DFT results

[r²SCAN+rVV10] Sn3TiS4Se4 (space group Pm), uniaxial strain ε = +3% along [010]: electronic density of states near the Fermi level (within about 0.4 eV) = 0.217 states/eV per atom, energy difference ΔE with respect to the unstrained lattice = 6.345 meV per atom, applied uniaxial stress (σ > 0 for tension) = 2.878 GPa